Simulation summary

We ran r2SCAN+rVV10 on Rb2PbNpS4 (#10) and found that its net magnetic moment μ is 0.00 Bohr magnetons per atom.

When AmOS (#64) is calculated with DFT-r2SCAN, the net magnetic moment μ is 0.00 Bohr magnetons per atom.

When CoMnS4 (#14) is calculated with DFT-r2SCAN, the net magnetic moment μ is 0.36 Bohr magnetons per atom.

We ran r2SCAN+U on Ra3TiTa2O9 (P-1) and found that its net magnetic moment μ is 0.00 Bohr magnetons per atom.

We ran DFT-r2SCAN on ScCo5P3 (#62) and found that its net magnetic moment μ is 0.00 Bohr magnetons per atom.

We ran DFT-r2SCAN on Ti3Nb (#139) and found that its net magnetic moment μ is 0.24 Bohr magnetons per atom.

We ran r2SCAN+rVV10 on RbMnPaSe3 (Cmcm) and found that its net magnetic moment μ is 0.50 Bohr magnetons per atom.

We ran DFT-r2SCAN on Ni2RuCu (#123) and found that its net magnetic moment μ is 0.27 Bohr magnetons per atom.

We ran DFT-r2SCAN on V4SnC2As (#187) and found that its net magnetic moment μ is 0.13 Bohr magnetons per atom.

When CuHPO4 (#148) is calculated with DFT-r2SCAN, the net magnetic moment μ is 0.00 Bohr magnetons per atom.

When Ta5Te8 (#12) is calculated with r2SCAN+rVV10, the net magnetic moment μ is 0.11 Bohr magnetons per atom.

We ran DFT-r2SCAN on Cs3Ag2Cl2F5 (#139) and found that its net magnetic moment μ is 0.00 Bohr magnetons per atom.

We ran r2SCAN+rVV10 on K4Pu3SbTe8 (#166) and found that its net magnetic moment μ is 0.94 Bohr magnetons per atom.

We ran DFT-r2SCAN on ScRh8 (I4/mmm) and found that its net magnetic moment μ is 0.15 Bohr magnetons per atom.

When NiAuTe2 (#166) is calculated with r2SCAN+rVV10, the net magnetic moment μ is 0.00 Bohr magnetons per atom.

We ran DFT-r2SCAN on TiTa5Nb4 (#123) and found that its net magnetic moment μ is 0.00 Bohr magnetons per atom.

When PuTiO5 (#12) is calculated with DFT-r2SCAN, the net magnetic moment μ is 0.00 Bohr magnetons per atom.

When KCuCl2F (#140) is calculated with r2SCAN+U, the net magnetic moment μ is 0.00 Bohr magnetons per atom.

We ran DFT-r2SCAN on V4CoIr4 (I4/mmm) and found that its net magnetic moment μ is 0.00 Bohr magnetons per atom.

We ran r2SCAN+rVV10 on Rb2ScUSe4 (#10) and found that its net magnetic moment μ is 0.38 Bohr magnetons per atom.

We ran DFT-r2SCAN on EuAgTiO4 (#57) and found that its net magnetic moment μ is 0.86 Bohr magnetons per atom.

We ran r2SCAN+U on Mn5Si3O12 (#88) and found that its net magnetic moment μ is 1.15 Bohr magnetons per atom.

When Cr4Al13Ge4 (F-43m) is calculated with DFT-r2SCAN, the net magnetic moment μ is 0.12 Bohr magnetons per atom.

When LaMg2GaSi (#107) is calculated with DFT-r2SCAN, the net magnetic moment μ is 0.06 Bohr magnetons per atom.